| crystal | case | functional | remark | result |
|---|---|---|---|---|
| fluorinated monoclinic HfO2(-111), with 18.3 F per nm² | ligand transfer F* + AlCl(CH3)2 → CH3* + AlFCl(CH3), which hands CH3 to a top Hf atom (originally bonded to 5 F and 3 O; already with 1 CH3 in place of as many F), 1.31 nm² cell | transition-state theory on ωB97M-V//r2SCAN+rVV10 | r2SCAN+rVV10 missed its lab check on barriers; a higher saddle may lie on the way; a lower path may exist; a surface atom is also pulled from its site; the barrier may be largely the molecule's release from another site; the products lie above the transition state; the starting surface has a lower form; the surface is metastable, as it has a lower form | common logarithm of the reaction frequency per free site in s⁻¹ at 350 °C, gas supplied at 1 Torr -1.3; log10 of the surface reaction rate constant in s⁻¹ at 150 °C, from the adsorbed state -5.4; log10 of the surface reaction rate constant in s⁻¹ at 250 °C, from the adsorbed state -2.0; log10 of the surface reaction rate constant in s⁻¹ at 350 °C, from the adsorbed state 0.3 |
| a-InZnO (In:Zn = 5:1) | In atom (bonded to 5 O; to 6 O without the defect; 2.45 Å from the defect) at an O vacancy (charge +2; the missing O was bonded to 4 In and 1 Zn; nearest metals Zn at 2.2 Å, In at 2.5 Å, In at 2.6 Å, In at 2.7 Å and In at 2.8 Å) | HSE06 on r2SCAN geometries | such values missed their lab check, which had only other elements; a learned potential made the glass | ¹¹⁵In quadrupolar coupling constant C_Q 82 MHz |
| the reaction TaI3* → TaI2* + I* on Al-terminated Al3Ta(110) | - | rev-vdW-DF2 | this method missed its lab check | activation energy from the adsorbed reactant 0.40 eV |
| gas-phase reaction MoO₂I₂ + SiH₃N(CH₃)₂ → MoO₂(N(CH₃)₂)I + SiH₃I | - | r2SCAN-D4//ωB97X-D3(BJ) | not checked against measurements | ΔH‡(298 K) relative to separated reactants on the singlet surface 40.4 kJ/mol |
| beryllium–carbon neutral-atom pair in isolation | lowest-energy electronic solution found, vs. two non-interacting atoms | scalar-relativistic Hartree-Fock | not checked against measurements | interaction energy at a separation of 1.2 Å 1.406 eV; interaction energy at a separation of 1.3 Å -0.509 eV; interaction energy at a separation of 1.4 Å -1.597 eV |
| cadmium–platinum neutral-atom pair in isolation | lowest-energy electronic solution found, vs. two non-interacting atoms | scalar-relativistic ωB97M-V | not checked against measurements | interaction energy at a separation of 0.9 Å 464.3 eV; interaction energy at a separation of 1 Å 293.7 eV |
| N₂H₄ adsorbed on NH-precovered Mo(110) with 7.1 NH per nm² | 1.12 nm² surface supercell | rev-vdW-DF2 | the layer has a lower arrangement that the search missed; the search may have missed a lower arrangement of the layer | Bader charge on the adsorbate (net) -0.01 e; ΔΦ_ads -0.74 eV; highest adsorbate normal-mode frequency (harmonic approximation) 3310 cm⁻¹ |
| surface dissociation step C₂H₂(ad) → 2 CH(ad) on TiN(100), N/Ti termination | - | optB88-vdW//rev-vdW-DF2 | not checked against measurements | reaction energy E_rxn, non-interacting separate adsorbates 1.06 eV |
| CCHCH2CCCHCHC adsorbed on Rh(211) | - | rev-vdW-DF2 | this method missed its lab check | ΔE_form (ref. CH₄(g) and H₂(g)) 7.22 eV |
| reaction Ti(CH3CH(CH3)O)4(g) + 2 SiH3N(CH3)2(g) → TiSi2(s) + 4 CH3C(CH3)O(g) + 2 CH3NCH2(g) + 6 H2(g) | - | RPBE//rev-vdW-DF2 | this method missed its lab check, putting depositions too far uphill | reaction energy (electronic) 6.77 eV; Δ_rG at 200 °C, p_i = 1 bar for every gas -0.42 eV; Δ_rG at 300 °C, p_i = 1 bar for every gas -1.67 eV; Δ_rG at 400 °C, p_i = 1 bar for every gas -2.93 eV |
| amorphous InGaZnO4 | In atom (bonded to 5 O; 3.98 Å from the defect) at an O vacancy (charge +2; the missing O was bonded to 2 In and 1 Zn; nearest metals Zn at 2.0 Å, In at 2.1 Å, In at 2.3 Å, Zn at 2.7 Å and Zn at 3.1 Å) | HSE06 on r2SCAN geometries | such values missed their lab check, which had only other elements; a learned potential made the glass | ¹¹⁵In quadrupolar coupling constant C_Q 352 MHz |
| wurtzite AlN with Mg on 4.17% of the cation sites and Ta on 2.08% of the cation sites | stress-free, one quasi-random Al45Mg2TaN48 cell, single domain | r2SCAN+rVV10 | not checked against measurements | piezoelectric modulus e33 1.62 C m⁻²; piezoelectric modulus e31 -0.61 C m⁻²; piezoelectric modulus e15 -0.31 C m⁻²; thin-film piezoelectric stress constant e31,f (clamped) -1.11 C m⁻² |
| tricarbonyl(1,3-cyclohexadiene)ruthenium adsorbed on bare W(110) | coverage 0.88 per nm², reacted: split into RuC8H8O2 (on W) and CO (on W), 1 Ru-C bond opened | rev-vdW-DF2 | the same calculation in r2SCAN+rVV10 missed its lab check; other products may be lower | reactive adsorption energy relative to the gas-phase molecule (negative = exothermic) -5.32 eV |
| gas-phase dissociative ionization e⁻ + InCl(NMe2)2 → InCl(NMe2) + NMe2⁺ + 2 e⁻ | - | PBE0-D3(BJ)//ωB97X-D3(BJ) | not checked against measurements; a ground state's spin is unsure; the ion is taken intact, though it has a lower isomer | E_th (thermochemical, 0 K) 10.68 eV |
| native copper oxide modeled as Cu₂O(100) with 5.6 bridging OH nm⁻² | reaction C6H6N* + H2O → aniline + OH* at a full inhibitor layer of aniline (bound by aniline + OH* → C6H6N* + H2O; 4.2 per nm²), 1.43 nm² surface unit cell | optB88-vdW//r2SCAN+rVV10 | r2SCAN+rVV10 missed its lab check on layers' densities and losses; a higher saddle may lie on the way; an unconfirmed saddle; the top comes before the co-reactant splits | activation energy E_a referenced to the adsorbed state 1.26 eV; transition-state energy relative to the separated reactants 0.84 eV |
| the reaction Ru(dmpd)2* → Ru(CH3C(CH)CHC(CH2)CH3)(dmpd)* + H* on Ru(0001) precovered with 5.0 H per nm² | 1.59 nm² cell, dmpd: 2,4-dimethylpentadienyl | harmonic transition-state theory on r2SCAN+rVV10//rev-vdW-DF2 | the same calculation in rev-vdW-DF2 missed its lab check on clean surfaces' barriers; the search may have missed a lower arrangement of the layer; the barrier may be too low, as DFT didn't follow the whole path; no saddle, as the path falls straight to the products; may be too fast, as any rise to the separated fragments isn't counted | 200 °C forward rate constant, log10(k/s⁻¹) 13.0; 300 °C forward rate constant, log10(k/s⁻¹) 13.1; 400 °C forward rate constant, log10(k/s⁻¹) 13.1 |